Relaxed structures from a DFT study of an ordered monolayer of the phosphonic acid C6H6F9O3P (R-PO(OH)2 → RPO3H* + H*, R = 1H,1H,2H,2H-perfluorohexyl, H* on a surface anion) on bare rutile SnO2(110)

They can include metastable forms, forms that only their symmetry keeps from distorting, and reference structures, such as a clean host or a free molecule. Many lattices were held, and may come from another functional. Learned potentials proposed many of the starting structures, and made any amorphous part.

A slab (12 C, 18 F, 12 H, 54 O, 2 P and 24 Sn atoms), relaxed in rev-vdW-DF2 with the first 36 atoms held:
122
Lattice="-9.0874 1.8329 0 1.2239 -7.3316 0 0 0 42" pbc="T T F"
O -0.701 -4.583 1
O -7.167 -0.917 1
O -4.546 0.916 1
Sn -2.011 -5.499 2.164
Sn 0.61 -3.666 2.164
Sn -5.856 0 2.164
O -5.841 -5.604 2.286
O -3.22 -3.771 2.286
O -7.269 -3.562 2.285
O -0.599 -1.938 2.286
O -4.648 -1.729 2.285
O -2.027 0.104 2.285
Sn -5.245 -3.666 2.57
Sn -2.623 -1.833 2.57
Sn -0.002 0 2.57
O -0.701 -4.583 3.616
O -7.167 -0.917 3.616
O -4.546 0.916 3.616
O -5.245 -3.666 4.556
O -2.624 -1.833 4.556
O -0.003 0 4.556
Sn -0.701 -4.582 5.634
Sn -7.167 -0.917 5.634
Sn -4.546 0.916 5.634
O -1.258 -6.576 5.745
O -2.765 -4.422 5.744
O -7.725 -2.91 5.745
O -0.144 -2.589 5.744
O -5.103 -1.077 5.745
O -6.61 1.077 5.744
Sn -6.555 -4.582 5.898
Sn -3.934 -2.749 5.898
Sn -1.313 -0.916 5.898
O -5.245 -3.666 7.166
O -2.623 -1.833 7.166
O -0.002 0 7.166
O -3.324 -6.412 7.776
O -0.714 -4.569 7.775
O -7.176 -0.899 7.778
Sn -2.018 -5.497 9.108
Sn 0.607 -3.658 9.094
Sn -5.86 0.005 9.108
Sn 1.221 -7.32 9.246
O -5.814 -5.645 9.197
O -3.194 -3.813 9.198
Sn -5.252 -3.66 9.248
O -7.307 -3.51 9.16
O -0.572 -1.973 9.228
Sn -2.633 -1.83 9.24
O -4.684 -1.679 9.168
O -2.059 0.151 9.197
O -0.677 -4.592 10.442
O -7.161 -0.936 10.466
O -4.553 0.908 10.455
O -7.849 -5.453 11.314
O -5.314 -3.594 11.293
O -2.67 -1.822 11.297
O -2.78 -4.385 12.426
O -1.278 -6.565 12.492
Sn -3.35 -6.365 12.548
Sn -0.734 -4.567 12.513
O -0.158 -2.593 12.54
Sn -7.182 -0.884 12.548
O -6.625 1.103 12.528
Sn -3.976 -2.735 12.64
Sn -1.322 -0.912 12.554
Sn -6.554 -4.541 12.677
O -7.767 -2.872 12.727
O -5.119 -1.023 12.653
O -2.569 -1.866 13.949
O -5.212 -3.69 13.954
O -0.022 -0.055 13.96
O -3.144 -6.176 14.633
O -0.991 -4.721 14.621
O -7.227 -0.645 14.611
H 0.604 -7.063 14.712
H -2.699 -1.188 14.694
H -5.515 -2.964 15.018
P -1.786 -5.898 15.347
O -2.135 0.189 15.472
H 0.177 -4.237 15.578
O -5.687 -2.298 15.89
P -6.947 -1.408 15.912
O -8.215 -2.252 16.304
H -2.539 -3.212 16.389
H -6.506 -5.749 16.714
C -2.095 -5.277 17.008
H -3.943 -4.093 17.039
C -2.858 -3.95 17.144
H -5.708 0.223 17.058
C -6.676 -0.263 17.253
H -1.084 -5.192 17.444
H -8.79 0.319 17.396
C -7.79 0.773 17.46
H -2.596 -6.082 17.567
F -3.152 -1.087 18.236
H -6.557 -0.891 18.151
F -7.074 -3.723 18.503
C -2.542 -3.37 18.515
F -1.231 -2.916 18.519
F -4.747 -2.523 18.773
C -7.625 1.36 18.849
F 0.437 -7.059 18.867
F -5.12 -5.463 18.981
C -3.439 -2.196 18.996
C -7.389 -4.84 19.232
F -2.633 -4.346 19.485
F -7.776 0.369 19.797
F 0.008 -4.643 20.413
F -5.071 -0.253 20.446
C -3.292 -1.855 20.521
F -3.024 0.534 20.453
F -7.019 -2.118 20.741
C -7.396 -4.482 20.763
F -1.981 -1.931 20.888
C -3.82 -0.443 20.929
C -7.931 -3.052 21.085
F -4.001 -2.771 21.238
F -6.129 -4.562 21.264
F 0.91 -7.213 21.421
F -3.854 -0.354 22.275
F -8.171 -2.95 22.409

A slab (12 C, 18 F, 12 H, 54 O, 2 P and 24 Sn atoms), relaxed in rev-vdW-DF2 with the first 36 atoms held:
122
Lattice="7.8635 5.4987 0 -3.8451 5.4987 0 0 0 42" pbc="T T F"
O 0.697 4.582 1
O 3.318 6.415 1
O 5.939 8.248 1
Sn -0.614 3.666 2.164
Sn 2.007 5.498 2.164
Sn 4.628 7.331 2.164
O 0.594 1.937 2.285
O 3.216 3.77 2.285
O -1.823 5.394 2.286
O 5.837 5.603 2.285
O 0.799 7.226 2.286
O 3.42 9.059 2.286
Sn 2.619 1.833 2.57
Sn 5.24 3.666 2.57
Sn 7.861 5.499 2.57
O 0.697 4.582 3.616
O 3.318 6.415 3.616
O 5.939 8.248 3.616
O 2.619 1.833 4.556
O 5.24 3.666 4.556
O 7.861 5.499 4.556
Sn 0.696 4.582 5.634
Sn 3.317 6.415 5.634
Sn 5.939 8.248 5.634
O 0.139 2.589 5.745
O 2.76 4.421 5.745
O -1.367 4.743 5.744
O 5.381 6.254 5.745
O 1.254 6.576 5.744
O 3.875 8.409 5.744
Sn 1.308 0.917 5.898
Sn 3.929 2.749 5.898
Sn 6.551 4.582 5.898
O 2.619 1.833 7.166
O 5.24 3.666 7.166
O 7.861 5.499 7.166
O 0.69 4.587 7.776
O 3.317 6.423 7.773
O 5.933 8.253 7.774
Sn -0.612 3.669 9.105
Sn 2.002 5.498 9.095
Sn 4.628 7.333 9.105
Sn 0.002 0.006 9.243
O 0.564 1.987 9.17
Sn 5.231 3.664 9.246
O 3.18 3.817 9.168
O -1.788 5.352 9.189
O 5.806 5.645 9.204
O 0.827 7.181 9.186
O 3.446 9.019 9.226
Sn 2.617 1.837 9.252
O -1.912 2.75 10.441
O 3.307 6.398 10.438
O 0.711 4.573 10.471
O 0.021 0.052 11.301
O 2.614 1.853 11.303
O 5.174 3.657 11.31
O 5.372 6.258 12.426
Sn 6.538 4.598 12.534
Sn 3.325 6.422 12.512
Sn 5.938 8.24 12.523
O 3.863 8.421 12.451
O 0.127 2.594 12.633
Sn 0.689 4.586 12.56
O -1.372 4.721 12.554
O 1.277 6.573 12.589
O 2.76 4.445 12.698
Sn -2.511 6.422 12.665
Sn 0.064 8.227 12.683
O 7.784 5.518 13.943
O 5.253 3.747 13.964
O -1.209 7.294 13.968
O 0.543 4.708 14.629
O 3.551 6.61 14.616
O 5.706 8.082 14.587
H 1.984 8.917 14.726
H 4.053 10.385 14.724
H 2.06 2.313 15.055
P 4.388 7.75 15.351
H 2.773 5.632 15.637
O 3.513 8.978 15.572
O 1.519 2.697 15.937
P 1.118 4.187 15.949
O 2.338 5.089 16.378
H -1.073 4.042 16.744
H 4.871 5.902 16.792
C 4.916 6.996 16.919
H -0.41 6.511 17.098
H 5.976 7.255 17.068
C -0.128 4.336 17.232
C -0.238 5.731 17.856
H 2.993 7.409 17.891
H 0.107 3.585 17.998
F -2.603 5.678 18.148
C 4.07 7.461 18.111
H 0.686 5.978 18.404
H 4.301 8.508 18.359
C -1.401 5.777 18.832
F 2.599 2.65 18.853
F 3.767 5.336 19.134
C 4.321 6.588 19.327
F 5.672 6.394 19.533
F 0.116 2.101 19.682
F -1.357 4.703 19.698
C -1.415 7.076 19.696
C 1.147 1.832 20.542
F -0.339 7.021 20.538
F 2.361 7.135 20.532
C 3.73 7.182 20.638
F 4.101 8.498 20.726
F 1.504 4.179 20.857
F 0.843 0.717 21.262
C 1.221 3.039 21.533
F 4.195 5.126 21.798
C 4.169 6.481 21.966
F 0.018 3.181 22.132
F 5.426 6.904 22.285
F 2.157 2.843 22.483
F 2.05 6.161 23.061
C 3.241 6.787 23.188
F 3.027 8.118 23.297
F 3.838 6.346 24.317

A slab (12 C, 18 F, 12 H, 54 O, 2 P and 24 Sn atoms), relaxed in rev-vdW-DF2 with the first 36 atoms held:
122
Lattice="-9.0874 1.8329 0 1.2239 -7.3316 0 0 0 42" pbc="T T F"
O -0.701 -4.583 1
O -7.167 -0.917 1
O -4.546 0.916 1
Sn -2.011 -5.499 2.164
Sn 0.61 -3.666 2.164
Sn -5.856 0 2.164
O -5.841 -5.604 2.286
O -3.22 -3.771 2.286
O -7.269 -3.562 2.285
O -0.599 -1.938 2.286
O -4.648 -1.729 2.285
O -2.027 0.104 2.285
Sn -5.245 -3.666 2.57
Sn -2.623 -1.833 2.57
Sn -0.002 0 2.57
O -0.701 -4.583 3.616
O -7.167 -0.917 3.616
O -4.546 0.916 3.616
O -5.245 -3.666 4.556
O -2.624 -1.833 4.556
O -0.003 0 4.556
Sn -0.701 -4.582 5.634
Sn -7.167 -0.917 5.634
Sn -4.546 0.916 5.634
O -1.258 -6.576 5.745
O -2.765 -4.422 5.744
O -7.725 -2.91 5.745
O -0.144 -2.589 5.744
O -5.103 -1.077 5.745
O -6.61 1.077 5.744
Sn -6.555 -4.582 5.898
Sn -3.934 -2.749 5.898
Sn -1.313 -0.916 5.898
O -5.245 -3.666 7.166
O -2.623 -1.833 7.166
O -0.002 0 7.166
O -3.323 -6.408 7.777
O -0.716 -4.569 7.775
O -7.178 -0.898 7.777
Sn -2.018 -5.495 9.115
Sn 0.604 -3.658 9.096
Sn -5.859 0.008 9.104
Sn 1.22 -7.318 9.248
O -5.814 -5.642 9.198
O -3.195 -3.811 9.202
Sn -5.253 -3.657 9.249
O -7.307 -3.509 9.161
O -0.573 -1.972 9.228
Sn -2.634 -1.828 9.24
O -4.686 -1.677 9.164
O -2.059 0.152 9.194
O -0.677 -4.596 10.446
O -7.159 -0.931 10.459
O -4.555 0.908 10.46
O -7.847 -5.452 11.315
O -5.311 -3.59 11.296
O -2.682 -1.805 11.296
O -2.776 -4.378 12.436
O -1.278 -6.561 12.498
Sn -0.73 -4.565 12.527
O -0.169 -2.589 12.498
Sn -7.191 -0.875 12.532
O -6.622 1.111 12.536
Sn -3.348 -6.36 12.557
Sn -3.975 -2.727 12.638
Sn -1.324 -0.907 12.555
Sn -6.555 -4.536 12.679
O -7.763 -2.869 12.708
O -5.128 -1.017 12.676
O -5.206 -3.69 13.959
O -2.567 -1.863 13.951
O -0.024 -0.05 13.956
O -3.127 -6.152 14.643
O -0.947 -4.728 14.643
O -7.365 -0.666 14.578
H 0.629 -7.064 14.727
H -2.704 -1.187 14.698
H -5.473 -2.923 14.935
P -1.767 -5.891 15.362
O -2.138 0.182 15.496
H 0.272 -4.28 15.655
O -5.596 -2.141 15.766
P -6.915 -1.364 15.87
H -2.462 -3.173 16.448
O -8.098 -2.291 16.353
H -6.162 0.717 16.532
H -3.923 -4.077 16.901
C -2.087 -5.26 17.023
F -6.508 -4.691 17.089
C -2.858 -3.939 17.137
C -6.656 -0.091 17.1
H -8.813 0.39 17.111
H -1.084 -5.171 17.477
H -2.601 -6.065 17.571
H -5.939 -0.466 17.84
C -7.94 0.401 17.784
C -6.51 -5.498 18.218
F -3.388 -1.135 18.271
F -4.983 -2.653 18.501
C -2.711 -3.393 18.554
H -8.184 -0.233 18.647
F 0.279 -7.03 18.678
F -1.446 -2.848 18.714
F -5.267 -5.347 18.804
C -3.743 -2.284 18.939
C -7.57 -4.882 19.183
F -7.447 -3.518 19.18
F -2.812 -4.397 19.49
F -4.38 0.379 20.247
F -6.087 -0.997 20.389
C -3.888 -1.974 20.465
C -7.514 -5.348 20.674
F -0.013 -1.166 20.727
C -4.817 -0.764 20.814
F -2.657 -1.718 20.994
F -0.591 -6.197 21.108
F -4.425 -3.059 21.092
F -6.25 -5.234 21.172
C 0.643 -6.363 21.635
F -7.912 -3.313 21.881
F -4.837 -0.604 22.153
F 0.531 -7.028 22.805

A slab (6 C, 9 F, 6 H, 35 O, 1 P and 16 Sn atoms), relaxed in rev-vdW-DF2 with the first 24 atoms held:
73
Lattice="-6.4663 3.6658 0 -5.2423 -3.6658 0 0 0 42" pbc="T T F"
O -7.167 -0.917 1
O -4.546 0.916 1
Sn -5.856 0 2.164
Sn -3.235 1.833 2.164
O -4.648 -1.729 2.285
O -9.686 -0.105 2.286
O -2.027 0.104 2.285
O -7.065 1.728 2.286
Sn -2.623 -1.833 2.57
Sn -0.002 0 2.57
O -7.167 -0.917 3.616
O -4.546 0.916 3.616
O -2.624 -1.833 4.556
O -0.003 0 4.556
Sn -7.167 -0.917 5.634
Sn -4.546 0.916 5.634
O -5.103 -1.077 5.745
O -9.231 -0.756 5.744
O -2.482 0.756 5.745
O -6.61 1.077 5.744
Sn -3.934 -2.749 5.898
Sn -1.313 -0.916 5.898
O -2.623 -1.833 7.166
O -0.002 0 7.166
O -7.168 -0.92 7.781
O -4.541 0.916 7.781
Sn -5.856 0 9.102
Sn -3.232 1.83 9.124
O -4.677 -1.686 9.194
O -9.652 -0.152 9.18
Sn -11.705 0 9.243
O -2.054 0.146 9.203
O -7.035 1.687 9.205
Sn -9.09 1.829 9.242
O -7.155 -0.906 10.463
O -4.558 0.91 10.462
O -11.685 0.004 11.304
O -9.102 1.814 11.303
O -2.472 0.745 12.443
O -9.246 -0.73 12.488
Sn -7.18 -0.917 12.556
Sn -4.538 0.93 12.552
O -6.593 1.055 12.61
Sn -7.765 2.73 12.565
Sn -3.945 -2.732 12.657
O -5.112 -1.062 12.652
O -9.03 1.808 13.964
O -6.465 3.602 13.968
O -7.387 -1.109 14.613
O -4.293 1.069 14.603
H -2.652 -1.168 14.72
H -0.614 0.254 14.723
P -2.939 1.405 15.322
O -2.074 0.151 15.488
H -10.169 -0.293 16.082
H -8.658 0.531 16.554
C -9.368 -0.263 16.838
C -8.661 -1.618 16.931
F -4.908 -1.975 17.049
H -4.079 1.285 17.371
H -7.755 -1.561 17.55
C -4.166 -2.148 18.197
F -3.152 -1.228 18.18
C -10.002 0.095 18.166
F -6.059 0.103 18.442
F -5.766 2.861 18.474
F -9.075 0.029 19.185
F -6.263 -2.558 19.264
C -5.099 -1.855 19.418
C -5.5 -0.356 19.593
F -4.431 0.41 19.896
F -4.489 -2.255 20.568
F -6.404 -0.249 20.586

A slab (6 C, 9 F, 6 H, 35 O, 1 P and 16 Sn atoms), relaxed in rev-vdW-DF2 with the first 24 atoms held:
73
Lattice="5.2423 3.6658 0 -3.8451 5.4987 0 0 0 42" pbc="T T F"
O 0.697 4.582 1
O 3.318 6.415 1
Sn -0.614 3.666 2.164
Sn 2.007 5.498 2.164
O 0.594 1.937 2.285
O 3.216 3.77 2.285
O -1.823 5.394 2.286
O 0.799 7.226 2.286
Sn 2.619 1.833 2.57
Sn 5.24 3.666 2.57
O 0.697 4.582 3.616
O 3.318 6.415 3.616
O 2.619 1.833 4.556
O 5.24 3.666 4.556
Sn 0.696 4.582 5.634
Sn 3.317 6.415 5.634
O 0.139 2.589 5.745
O 2.76 4.421 5.745
O -1.367 4.743 5.744
O 1.254 6.576 5.744
Sn 1.308 0.917 5.898
Sn 3.93 2.749 5.898
O 2.619 1.833 7.166
O 5.24 3.666 7.166
O -1.908 2.75 7.779
O 0.691 4.566 7.78
Sn -0.611 3.658 9.135
Sn 2.013 5.493 9.086
O 0.569 1.97 9.228
O 3.19 3.81 9.176
O -1.787 5.348 9.213
O 0.832 7.173 9.155
Sn -1.216 7.33 9.243
Sn 1.396 9.15 9.241
O 0.726 4.59 10.454
O 3.291 6.402 10.462
O -1.171 7.348 11.307
O 1.372 9.093 11.298
O 0.143 2.557 12.417
O -1.35 4.74 12.42
Sn 0.703 4.562 12.536
Sn -2.527 6.388 12.524
Sn -1.923 2.76 12.56
Sn 3.931 2.75 12.691
O 2.766 4.433 12.653
O 1.255 6.556 12.687
O -3.765 5.476 13.955
O -1.25 7.253 13.962
O -1.684 2.959 14.614
O 0.54 4.316 14.574
H -0.008 0.668 14.72
H 1.997 2.099 14.705
P -0.317 3.238 15.33
O 0.481 1.944 15.517
H -0.965 6.008 16.09
H 0.663 5.709 16.722
C -0.697 4.014 16.928
C -0.407 5.521 16.902
F 2.887 2.791 17.076
H -1.757 3.816 17.15
H -0.091 3.504 17.691
C -0.808 6.188 18.198
C -0.462 7.713 18.224
F 0.902 7.836 18.196
F 2.731 5.168 18.328
F -2.162 6.045 18.408
F -0.171 5.604 19.277
C 2.839 3.031 19.439
C 3.198 4.554 19.449
F -0.714 1.082 19.519
F 1.474 2.96 19.452
F 2.617 5.128 20.523
F 3.324 2.492 20.592

A slab (6 C, 9 F, 6 H, 35 O, 1 P and 16 Sn atoms), relaxed in rev-vdW-DF2 with the first 24 atoms held:
73
Lattice="5.2423 3.6658 0 -3.8451 5.4987 0 0 0 42" pbc="T T F"
O 0.697 4.582 1
O 3.318 6.415 1
Sn -0.614 3.666 2.164
Sn 2.007 5.498 2.164
O 0.594 1.937 2.285
O 3.216 3.77 2.285
O -1.823 5.394 2.286
O 0.799 7.226 2.286
Sn 2.619 1.833 2.57
Sn 5.24 3.666 2.57
O 0.697 4.582 3.616
O 3.318 6.415 3.616
O 2.619 1.833 4.556
O 5.24 3.666 4.556
Sn 0.696 4.582 5.634
Sn 3.317 6.415 5.634
O 0.139 2.589 5.745
O 2.76 4.421 5.745
O -1.367 4.743 5.744
O 1.254 6.576 5.744
Sn 1.308 0.917 5.898
Sn 3.93 2.749 5.898
O 2.619 1.833 7.166
O 5.24 3.666 7.166
O -1.913 2.757 7.782
O 0.686 4.573 7.782
Sn -0.612 3.664 9.137
Sn 2.008 5.496 9.089
Sn 2.626 1.836 9.242
O 0.567 1.975 9.22
O 3.186 3.814 9.166
O -1.792 5.351 9.222
O 0.831 7.179 9.168
Sn 1.391 9.157 9.244
O 0.724 4.594 10.463
O 3.293 6.398 10.46
O 2.665 1.866 11.303
O 1.354 9.124 11.306
O 0.142 2.572 12.408
O -1.364 4.745 12.439
Sn 1.31 0.918 12.526
Sn -1.911 2.737 12.548
Sn 0.707 4.553 12.557
O 2.771 4.412 12.675
O 1.269 6.543 12.675
Sn 0.099 8.224 12.695
O 0.03 0.059 13.965
O 2.545 1.836 13.959
O -1.699 2.926 14.598
O 0.47 4.366 14.608
H -3.195 5.217 14.702
H -1.204 6.647 14.715
P -0.888 4.054 15.325
O -1.737 5.322 15.492
H -0.392 1.398 16.019
C -0.216 1.871 16.997
C -0.475 3.391 16.953
F 0.175 8.215 17.032
H 0.816 1.645 17.297
H 0.395 3.956 17.318
F 2.769 5.044 17.535
H -1.324 3.669 17.595
C 4.074 4.892 17.979
C 4.313 3.371 18.207
F -0.832 6.11 18.348
F -3.447 5.005 18.481
F -1.095 1.842 19.216
F 2.171 3.053 19.241
C 3.495 2.723 19.374
C -0.279 6.666 19.452
F 0.998 6.241 19.563
F -0.974 6.247 20.533
F 3.953 3.205 20.562

A slab (12 C, 18 F, 12 H, 86 O, 2 P and 40 Sn atoms), relaxed in rev-vdW-DF2 with the first 60 atoms held:
170
Lattice="-14.3298 -1.8329 0 1.2239 -7.3316 0 0 0 42" pbc="T T F"
O -3.322 -6.416 1
O -12.409 -4.583 1
O -0.701 -4.583 1
O -9.788 -2.75 1
O -7.167 -0.917 1
Sn -4.632 -7.332 2.164
Sn -2.011 -5.499 2.164
Sn -11.099 -3.666 2.164
Sn 0.61 -3.666 2.164
Sn -8.477 -1.833 2.164
O -8.462 -7.437 2.286
O -12.511 -7.227 2.285
O -0.803 -7.227 2.285
O -5.841 -5.604 2.286
O -9.89 -5.394 2.285
O -3.22 -3.771 2.286
O -7.269 -3.561 2.285
O -12.307 -1.938 2.286
O -0.599 -1.938 2.286
O -4.648 -1.729 2.285
Sn -10.487 -7.332 2.57
Sn -7.866 -5.499 2.57
Sn -5.245 -3.666 2.57
Sn -2.623 -1.833 2.57
Sn -0.002 0 2.57
O -3.322 -6.416 3.616
O -12.409 -4.583 3.616
O -0.701 -4.583 3.616
O -9.788 -2.75 3.616
O -7.167 -0.917 3.616
O -10.487 -7.331 4.556
O -7.866 -5.498 4.556
O -5.245 -3.666 4.556
O -2.624 -1.833 4.556
O -0.003 0 4.556
Sn -3.322 -6.415 5.634
Sn -12.41 -4.582 5.634
Sn -0.701 -4.582 5.634
Sn -9.788 -2.749 5.634
Sn -7.167 -0.916 5.634
O -8.007 -8.088 5.744
O -12.967 -6.576 5.745
O -1.258 -6.576 5.745
O -5.386 -6.255 5.744
O -10.346 -4.743 5.745
O -2.765 -4.422 5.744
O -7.725 -2.91 5.745
O -11.852 -2.589 5.744
O -0.144 -2.589 5.744
O -5.103 -1.077 5.745
Sn -11.798 -8.248 5.898
Sn -9.176 -6.415 5.898
Sn -6.555 -4.582 5.898
Sn -3.934 -2.749 5.898
Sn -1.313 -0.916 5.898
O -10.487 -7.332 7.166
O -7.866 -5.499 7.166
O -5.245 -3.666 7.166
O -2.623 -1.833 7.166
O -0.002 0 7.166
O -3.297 -6.404 7.774
O -12.409 -4.576 7.783
O -0.712 -4.582 7.787
O -9.815 -2.761 7.768
O -7.159 -0.919 7.751
Sn -8.493 -1.841 9.043
Sn -4.616 -7.322 9.053
Sn -2.008 -5.495 9.145
Sn -11.105 -3.669 9.142
Sn 0.61 -3.669 9.101
O -8.426 -7.482 9.166
O -12.537 -7.188 9.212
O -0.838 -7.182 9.186
O -5.802 -5.652 9.165
O -9.921 -5.345 9.182
O -3.199 -3.816 9.23
O -7.302 -3.51 9.162
O -12.274 -1.978 9.213
O -0.575 -1.983 9.197
Sn -2.625 -1.831 9.248
O -4.685 -1.69 9.212
Sn -0.004 -0.004 9.247
Sn -10.478 -7.326 9.256
Sn -7.864 -5.495 9.255
Sn -5.256 -3.674 9.259
O -5.943 -8.246 10.374
O -3.346 -6.443 10.467
O -12.438 -4.589 10.462
O -0.685 -4.576 10.472
O -9.748 -2.733 10.452
O -10.438 -7.303 11.317
O -7.809 -5.521 11.29
O -5.331 -3.678 11.336
O -2.633 -1.812 11.311
O -0.03 -0.007 11.306
Sn -5.957 -8.229 12.372
O -10.342 -4.746 12.413
O -2.773 -4.425 12.436
O -11.857 -2.576 12.431
O -1.245 -6.612 12.494
Sn -11.793 -8.229 12.56
O -7.972 -8.099 12.637
O -12.977 -6.558 12.608
Sn -3.306 -6.427 12.568
Sn -12.391 -4.579 12.56
Sn -0.7 -4.607 12.565
Sn -9.783 -2.763 12.55
Sn -3.962 -2.759 12.567
Sn -9.133 -6.379 12.691
O -5.376 -6.299 12.693
O -7.7 -2.841 12.698
O -0.134 -2.614 12.668
O -5.155 -1.075 12.653
Sn -1.298 -0.943 12.664
Sn -6.6 -4.61 12.75
O -13.092 -9.119 13.964
O -10.54 -7.324 13.958
O -7.909 -5.468 13.984
O -5.229 -3.611 13.987
O -2.694 -1.82 13.958
O -3.11 -6.224 14.617
O -0.954 -4.754 14.616
O -12.119 -4.429 14.607
O -10.038 -2.848 14.584
H -10.43 -7.976 14.725
H -2.596 -2.497 14.72
H -13.702 -2.114 14.722
H -4.638 -3.916 14.76
F -6.297 -7.912 15.325
P -2.307 -5.081 15.338
P -11.359 -3.259 15.332
O -3.16 -3.824 15.518
O -12.279 -2.056 15.535
H -10.349 -5.904 16.023
H -8.952 -4.817 15.952
H -0.299 -7.017 16.071
F -8.767 -7.689 16.458
H -3.015 -0.563 16.504
F -6.632 -5.592 16.616
C -9.799 -5.131 16.583
C -6.015 -7.88 16.661
F -4.689 -7.671 16.799
C -1.105 -7.092 16.819
C -1.846 -5.756 16.942
C -10.74 -3.956 16.88
F -0.366 -1.715 16.926
F -7.548 -1.749 17.189
C -6.801 -6.718 17.371
H -1.211 -4.995 17.419
H -10.229 -3.142 17.42
H -2.764 -5.852 17.542
H -11.605 -4.274 17.478
C -8.323 -7.022 17.582
C -9.263 -5.785 17.834
C -0.468 -7.475 18.138
C -1.02 -1.549 18.127
F -2.004 -2.501 18.196
F -13.484 -5.629 18.261
F 0.508 -6.556 18.479
F -8.413 -7.887 18.633
F -6.214 -6.52 18.583
F -10.305 -6.248 18.612
F -8.552 -4.891 18.619
F -13.181 -2.924 19.008
F -1.401 -7.469 19.155
C 0.011 -1.8 19.275
C 0.438 -3.291 19.455
F -0.581 -4.042 19.923
F -12.866 -5.194 20.326
F -0.513 -1.373 20.46

A slab (12 C, 18 F, 12 H, 86 O, 2 P and 40 Sn atoms), relaxed in rev-vdW-DF2 with the first 60 atoms held:
170
Lattice="4.0184 10.9975 0 -9.0874 1.8329 0 0 0 42" pbc="T T F"
O -4.546 0.916 1
O -1.925 2.749 1
O 0.697 4.582 1
O -5.77 8.248 1
O -3.148 10.081 1
Sn -3.235 1.833 2.164
Sn -0.614 3.666 2.164
Sn 2.007 5.498 2.164
Sn -4.459 9.164 2.164
Sn -1.838 10.997 2.164
O -7.065 1.728 2.286
O 0.594 1.937 2.285
O -4.444 3.561 2.286
O -1.823 5.394 2.286
O -5.872 5.603 2.285
O 0.799 7.226 2.286
O -3.251 7.436 2.285
O -0.63 9.269 2.285
O -5.668 10.892 2.286
O 1.992 11.102 2.285
Sn -0.002 0 2.57
Sn -6.468 3.666 2.57
Sn -3.847 5.499 2.57
Sn -1.226 7.331 2.57
Sn 1.395 9.164 2.57
O -4.546 0.916 3.616
O -1.924 2.749 3.616
O 0.697 4.582 3.616
O -5.77 8.248 3.616
O -3.148 10.08 3.616
O -0.003 0 4.556
O -6.469 3.666 4.556
O -3.848 5.499 4.556
O -1.226 7.332 4.556
O 1.395 9.165 4.556
Sn -4.546 0.916 5.634
Sn -1.925 2.749 5.634
Sn 0.696 4.582 5.634
Sn -5.77 8.248 5.634
Sn -3.149 10.081 5.634
O -2.482 0.756 5.745
O 0.139 2.589 5.745
O -3.989 2.91 5.744
O -1.367 4.743 5.744
O -6.327 6.254 5.745
O 1.254 6.576 5.744
O -3.706 8.087 5.745
O -1.085 9.92 5.745
O -5.213 10.242 5.744
O -2.591 12.075 5.744
Sn -7.779 2.749 5.898
Sn -5.158 4.582 5.898
Sn -2.537 6.415 5.898
Sn 0.084 8.248 5.898
Sn 2.706 10.081 5.898
O -0.002 0 7.166
O -6.468 3.666 7.166
O -3.847 5.499 7.166
O -1.226 7.331 7.166
O 1.395 9.164 7.166
O -1.918 2.741 7.753
O 0.72 4.597 7.77
O -5.786 8.257 7.782
O -3.141 10.094 7.784
O -0.555 11.894 7.775
Sn -3.253 1.826 9.046
Sn -0.599 3.675 9.048
O -1.789 5.339 9.144
Sn 2.01 5.506 9.142
Sn -4.458 9.167 9.093
O -7.035 1.69 9.232
O 0.565 1.983 9.208
O -4.412 3.512 9.164
O -5.905 5.653 9.186
O 0.823 7.19 9.235
O -3.286 7.48 9.166
Sn 1.397 9.174 9.249
O -0.663 9.307 9.23
O -5.638 10.855 9.193
Sn -1.845 10.993 9.153
Sn 4.012 10.997 9.246
O 1.958 11.156 9.16
Sn -6.462 3.674 9.255
Sn -3.846 5.5 9.253
Sn -1.239 7.321 9.257
O -1.925 2.742 10.382
O -4.505 0.938 10.464
O 0.658 4.564 10.454
O -5.749 8.267 10.459
O -3.178 10.074 10.466
O -0.078 0.044 11.314
O -6.431 3.691 11.323
O -3.789 5.442 11.286
O -1.3 7.266 11.321
O 1.424 9.234 11.315
Sn -1.927 2.75 12.38
O -6.336 6.244 12.417
O 1.245 6.59 12.416
O -1.076 9.924 12.404
O -2.601 12.079 12.436
Sn 0.059 8.245 12.522
O 0.098 2.596 12.646
Sn -7.781 2.759 12.565
Sn 0.707 4.589 12.553
O -3.712 8.111 12.628
Sn -5.766 8.23 12.55
Sn -3.134 10.074 12.568
Sn -0.527 11.902 12.561
O -3.942 2.882 12.657
Sn -5.115 4.614 12.689
O -1.363 4.685 12.711
Sn -2.587 6.381 12.745
Sn 2.723 10.069 12.705
O -5.199 10.233 12.66
O -2.456 0.792 12.753
O -9.063 1.887 13.98
O -6.527 3.676 13.957
O -3.895 5.516 13.985
O -1.207 7.399 13.953
O 1.307 9.173 13.96
O 0.966 4.738 14.599
O -6.045 8.153 14.587
O -2.841 10.206 14.621
O -0.787 11.801 14.606
H -6.414 3.028 14.723
H -0.616 7.078 14.725
H 1.432 8.504 14.711
H -4.41 12.566 14.74
P 1.723 5.905 15.33
P -2.116 11.393 15.344
F -2.261 3.235 15.375
O -7.07 1.597 15.508
O 0.803 7.108 15.534
H -4.998 6.155 15.964
H -6.397 5.074 16.069
H -0.16 9.261 16.355
F -4.73 3.32 16.545
F -2.705 5.554 16.646
C -5.842 5.857 16.607
H 0.547 10.879 16.554
C -1.971 3.302 16.706
F -0.656 3.567 16.833
C -6.767 7.048 16.888
C -0.188 10.172 16.97
C -1.583 10.81 16.975
F -2.225 2.096 17.256
H -2.352 10.112 17.343
C -2.805 4.428 17.412
H -6.236 7.86 17.41
F 2.175 8.761 17.354
H 1.45 4.927 17.498
C -4.306 4.041 17.646
H -1.602 11.698 17.627
C -5.304 5.23 17.872
C 0.256 9.777 18.366
F 2.455 10.676 18.421
C 1.791 9.478 18.46
F -6.344 4.722 18.625
F -2.218 4.669 18.616
F -4.341 3.203 18.72
F -4.652 6.155 18.67
F -0.436 8.658 18.792
F -4.669 9.948 18.827
F -0.006 10.779 19.28
F 1.832 7.392 19.613
C 2.261 8.687 19.72
C -5.276 10.467 19.928
F -4.764 11.691 20.168
F 1.717 9.246 20.837
F -5.004 9.67 20.982
